Within MGGAC, C14H8S2 in P2_1/c, #14 (pressure: 8 GPa) is found to have an electron effective mass of 1.22 m₀.